Calculated properties

compound, system, method, remark, change in the ferromagnetic slab's spin moment on coating [μB per molecule]
bare Co(0001), "ordered monolayer of the alcohol C4H10O (R-OH → RO* + ½ H2, R = butyl), 3.81 molecules per nm², 1 per cell", BEEF-vdW on rev-vdW-DF2 geometries, not checked against measurements; uncertain by about 0.2 μB, 0.1